Calculated properties

Calculations on the gas-phase dissociative electron attachment e⁻ + Hdmamp → CH2NMe2 + (CH3)2COH⁻ (parent molecule: 1-dimethylamino-2-methyl-2-propanol) with CCSD(T)//ωB97X-D3(BJ) (remark: not checked against measurements) yield a thermodynamic threshold energy at 0 K of 3.33 eV.
Calculations on the gas-phase ion-pair formation e⁻ + TaCl3(NMe2) → TaCl3⁻ + NMe2⁺ (rearranged) + e⁻ with B2GP-PLYP-D3(BJ)//ωB97X-D3(BJ) (remark: not checked against measurements; a ground state's spin is unsure) yield a thermodynamic threshold energy at 0 K of 8.44 eV.
Calculations on the gas-phase dissociative ionization e⁻ + ZrF3(NMe2) → ZrF3 + NMe2⁺ (rearranged) + 2 e⁻ with ωB97M-V//ωB97X-D3(BJ) (remark: not checked against measurements) yield a thermodynamic threshold energy at 0 K of 9.60 eV.
With B2GP-PLYP-D3(BJ)//ωB97X-D3(BJ), we obtain for the gas-phase dissociative electron attachment e⁻ + Sc(NH2)(NEtMe)2 → Sc(NH2)(NEtMe) + NEtMe⁻ (remark: not checked against measurements) a thermodynamic threshold energy at 0 K of 3.22 eV.
Calculations on the gas-phase dissociative electron attachment e⁻ + Co(acac)(CO) → Co(acac)⁻ + CO (acac: acetylacetonato) with ωB97M-V//ωB97X-D3(BJ) (remark: not checked against measurements) yield a thermodynamic threshold energy at 0 K of 1.27 eV.
With ωB97M-V//ωB97X-D3(BJ), we obtain for the gas-phase dissociative ionization e⁻ + Zr(NCO)(NMe2)3 → Zr(NCO)(NMe2)2⁺ + NMe2 + 2 e⁻ (remark: not checked against measurements) a thermodynamic threshold energy at 0 K of 9.72 eV.
Calculations on the gas-phase ion-pair formation e⁻ + MoCl(NCMe)2 → MoCl(NCMe)⁻ (rearranged) + MeCN⁺ + e⁻ (NCMe: acetonitrile) with B2GP-PLYP-D3(BJ)//ωB97X-D3(BJ) (remark: not checked against measurements) yield a thermodynamic threshold energy at 0 K of 12.72 eV.
With ωB97M-V//ωB97X-D3(BJ), we obtain for the gas-phase dissociative electron attachment e⁻ + AlMe2(NC4H8) → AlMe(NC4H8) + CH3⁻ (ligand: pyrrolidino) (remark: not checked against measurements) a thermodynamic threshold energy at 0 K of 3.65 eV.
Calculations on the gas-phase ion-pair formation e⁻ + SnCl2(SMe2) → SnCl(SMe2)⁺ + Cl⁻ + e⁻ with CCSD(T)//ωB97X-D3(BJ) (remark: not checked against measurements) yield a thermodynamic threshold energy at 0 K of 6.69 eV.
With CCSD(T)//ωB97X-D3(BJ), we obtain for the formation of the WCl₃Br⁺/Br⁻ ion pair in electron collisions with free WCl₃Br₂ molecules (remark: not checked against measurements; some of this molecule's thresholds have a large triples correction) a thermodynamic threshold energy at 0 K of 6.86 eV.
Calculations on the gas-phase dissociative electron attachment e⁻ + SbCl2(OtBu) → SbCl2⁻ + OtBu with PBE0-D3(BJ)//ωB97X-D3(BJ) (remark: not checked against measurements; a ground state's spin is unsure) yield a thermodynamic threshold energy at 0 K of 1.18 eV.
With PBE0-D3(BJ)//ωB97X-D3(BJ), we obtain for the gas-phase dissociative electron attachment e⁻ + ScCl3(OMe2) → ScCl2(OMe2)⁻ (as loosely held pieces) + Cl (remark: not checked against measurements) a thermodynamic threshold energy at 0 K of 4.98 eV.